Computed values

Calculations on CuZnP (Pnma) with r2SCAN yield an E<sub>form</sub> of -0.11 eV/atom.

With r2SCAN+rVV10, we obtain for YCuTe2 (P3m1) an E<sub>form</sub> of -1.05 eV/atom.

Calculations on PbSO3 (P21/m) with r2SCAN+rVV10 yield an E<sub>form</sub> of -1.45 eV/atom. Experiment gives PbSO3 (phase not stated) a formation enthalpy of -669.9 kJ/mol, or -1.389 eV/atom (298 K).

Calculations on La<sub>4</sub>Sn<sub>3</sub>Sb<sub>8</sub> (C2/m) with r2SCAN+rVV10 yield an E<sub>form</sub> of -0.85 eV/atom.

Calculations on perovskite HgTiO<sub>3</sub> (R-3c) with r2SCAN+rVV10 yield an E<sub>form</sub> of -2.16 eV/atom.

With PBEsol, we obtain for Rb<sub>2</sub>Li<sub>3</sub>InS<sub>4</sub> (P4<sub>2</sub>22) an E<sub>form</sub> of -1.20 eV/atom.

Calculations on Cd(IO<sub>3</sub>)<sub>2</sub> (Cc) with r2SCAN+rVV10 yield an E<sub>form</sub> of -0.63 eV/atom.

With r2SCAN+rVV10, we obtain for Cu<sub>2</sub>B<sub>3</sub>N<sub>3</sub>I<sub>2</sub> (P321) an E<sub>form</sub> of -0.89 eV/atom.

Calculations on ordered Cs<sub>0.5</sub>Rb<sub>0.5</sub>CoO<sub>2</sub> (I-4) with r2SCAN+U yield an E<sub>form</sub> of -1.38 eV/atom.

With r2SCAN, we obtain for Na<sub>5</sub>(N<sub>3</sub>)Cl<sub>4</sub> (R-3m) an E<sub>form</sub> of -1.43 eV/atom.

With r2SCAN+rVV10, we obtain for TlOCl (Aem2) an E<sub>form</sub> of -0.80 eV/atom.

Calculations on ordered MgCuGa<sub>0.5</sub>Al<sub>0.5</sub> (Cmcm) with r2SCAN yield an E<sub>form</sub> of -0.23 eV/atom.